Calculated properties

Calculations on titanium triselenide [P2₁/m] with vdW-DF3-opt2 yield a theoretical density of 5.62 g/cm³, an energy relative to competing phases of 6 meV/atom and an electronic DOS g(EF) of 0.27 per eV per atom. With r2SCAN meta-GGA, we obtain for Fe₅Ge₂B [I4/mcm] a K0 of 137 GPa. Calculations on Li2ErCuBr6 [C2] with r2SCAN, of the electrons alone, at long wavelengths yield a birefringence magnitude of 0.090 and an optical index n of 1.893. Calculations on CuScAs2O7 [C2] with r2SCAN meta-GGA yield a K0 of 115 GPa.